- tetragonal Ba2YCu3O6 in P4/mmm: r2SCAN largest local moment 0.50 Bohr magnetons, μ_0M_s 0.00 T, min(E_non-FM) − E_FM -62 meV per magnetic atom; vs experiment: ordered moment 0.64 μB (single crystal, for Cu, neutron diffraction)
- tetragonal BeMnF4 in I41/a: r2SCAN density 3.97 g/cm^3, energy relative to competing phases 23 meV atom⁻¹, crystal binding energy relative to isolated atoms 4.93 eV atom⁻¹
- triclinic BaFe3GaS7 in P1: r2SCAN density 3.67 g/cm^3, energy relative to competing phases 66 meV atom⁻¹, crystal binding energy relative to isolated atoms 4.21 eV atom⁻¹
- monoclinic KBa2OsO6 in P21/c: r2SCAN (remark: the crystal is unstable) decomposition energy per O2 released 3.12 eV per molecule